When Mg7Br12 (space group R-3) is calculated with r2SCAN+rVV10, the E_f is -1.49 eV per atom.